Formula  Space group  Case  Method  Remark  Result
Hf6PdGa2  P-62m, hexagonal  -  HSE06 hybrid DFT  doubtful: it includes the strain energy of another functional's geometry  enthalpy of formation -0.46 eV per atom
ZrTiGe2O8  I-4, tetragonal  -  DFT (PBEsol)  doubtful  electron effective mass m* 6.33 m_e
CaMgGe  P-62m, hexagonal  uniaxial strain ε = +0.8% along [0001]  r2SCAN meta-GGA  -  median optical transition energy E_med 2.324 eV; strain energy 0.388 meV atom⁻¹; uniaxial tensile stress (negative in compression) 0.784 GPa
Sr2LiAuO4  P4/mmm  -  r2SCAN meta-GGA  -  theoretical bandgap energy 1.67 eV
Pb2Zn2SeTe3  P-4m2, tetragonal  -  r2SCAN meta-GGA  -  onset energy of strong light absorption (abs. coeff. 10/μm) 1.643 eV; reflectance R at λ = 589 nm 36.79 %; 589 nm refractive index 3.828; Im(ñ) at 589 nm 0.956; 193 nm refractive index 1.338; Im(ñ) at 193 nm 1.702
La2FeAlO6  C2/m, monoclinic  ε_biax = +3% in the (001) plane  r2SCAN meta-GGA  -  maximum local spin moment 4.105 μB; strain energy 22.50 meV atom⁻¹; avg. in-plane stress (+ = tension) 10.17 GPa
Cr2TaMoC4  P2/m  -  MACE-MPA-0 (machine-learned potential)  -  mean atomic volume 9.5 A^3/atom
ZrNbSe2Te2  P-3m1  -  rev-vdW-DF2  -  enthalpy of formation -0.81 eV per atom
Mn2V3AlS8  R-3m, rhombohedral  -  HSE06 hybrid DFT  -  mean atomic volume 19.0 A^3/atom
chalcopyrite AgInSe2  I-42d  +1% biaxial strain in the (110) plane  DFT-LDA  -  strain energy 1.269 meV atom⁻¹; avg. in-plane stress (+ = tension) 0.749 GPa
La2Ru3CoAl4  P-4m2, tetragonal  -  r2SCAN meta-GGA  -  mean atomic volume 18.8 A^3/atom
Bi2O2S  Pnnm, orthorhombic  ε_biax = +1.5% in the (100) plane  r2SCAN meta-GGA  -  mean atomic volume 18.4 A^3/atom
Ag2MgSnS4  Ama2, orthorhombic  -  DFT (PBEsol)  doubtful: the gap is so narrow that the bands may be inverted  harmonic mean of the directional hole effective masses 0.247 m_e
ScCo2TaO6  R3, rhombohedral  -  HSE12s  doubtful: the cells may be in different spin or electronic states, so their differences needn't come from the stated change  electron effective mass m* 2.36 m_e
ordered CdS0.75Se0.25  Pc, monoclinic  -  HSE06 hybrid DFT  -  theoretical bandgap energy 1.98 eV
C12H12N2S2  P-1, triclinic  external pressure of 3 GPa  HSE06+D3  -  mean atomic volume 8.9 A^3/atom
NiCu4  I4/mmm, tetragonal  -  EAM (force field)  -  mean atomic volume 11.7 A^3/atom
LaCoPb  P4/nmm  -  DFT (PBEsol)  -  mean atomic volume 24.0 A^3/atom
Hg2Cd6S7Se  P3m1  -  DFT-LDA  doubtful: it includes the strain energy of another functional's geometry  enthalpy of formation -0.53 eV per atom
Ta2MnOs  P4/mmm, tetragonal  -  DFT-LDA  doubtful: it includes the strain energy of another functional's geometry  enthalpy of formation -0.24 eV per atom
CsRb2Au3Sb2  R-3m, rhombohedral  -  HSE06 hybrid DFT  -  ρ 6.678 g/cm3; nearest-neighbor distance averaged over all atoms 3.093 Å; a-axis length 6.663 Å; lattice parameter c 22.08 Å; mean distance d_avg of the 14 nearest atoms from the Rb site 3.892 Å
InBi  P4/nmm  -3.6% biaxial strain in the (100) plane, other dimensions held  DFT (PBEsol)  doubtful  DOS within ~0.2 eV of EF 0.287 states/eV per atom; average electron speed at the Fermi level 6.721 10⁵ m/s; strain energy 23.69 meV atom⁻¹
SnGe11  C222, orthorhombic  -  GFN1-xTB (tight binding)  without LO-TO splitting  highest phonon wavenumber at q = 0 (without LO–TO splitting) 232 cm⁻¹
TiV4Mo  F-43m  -  DFT (PBEsol)  doubtful: the average over energy may be far from the value at the Fermi level itself, and can even change the other way  DOS within ~0.2 eV of EF 1.610 states/eV per atom
NiRu7  P-6m2, hexagonal  ε_biax = -1.5% in the (10-10) plane  GFN1-xTB (tight binding)  -  mean atomic volume 13.6 A^3/atom
HgGeSe  Pmn21, orthorhombic  ε_biax = +1.2% in the (001) plane  r2SCAN meta-GGA  doubtful: it relaxed to a cell whose proportions differ from the given one's by over 8%  mean atomic volume 28.2 A^3/atom
BeZrIrAl  P-43m, cubic  -  r2SCAN-L  doubtful: it includes the strain energy of another functional's geometry  enthalpy of formation -0.50 eV per atom
D0a NbNi3  -  strained +2.25% in shear between [010] and [100]  r2SCAN meta-GGA  -  DOS within ~0.2 eV of EF 0.616 states/eV per atom; strain energy 1.170 meV atom⁻¹; σ_shear 1.330 GPa
YBa2Au3O6  P4/mmm, tetragonal  -  SCAN  -  DOS within ~0.4 eV of EF 0.082 states/eV per atom
CaSbO3  C2/m, monoclinic  -  DFT (PBEsol)  without LO-TO splitting  highest phonon wavenumber at q = 0 (without LO–TO splitting) 606 cm⁻¹
MgAg2ZrSe4  I-4, tetragonal  ε_biax = +3.6% in the (001) plane  DFT (PBEsol)  -  electron effective mass m* 0.72 m_e
ZrSe3  P21/m, monoclinic  ε_biax = +3% in the (001) plane  HSE06+D3(BJ)  -  theoretical direct band gap 1.616 eV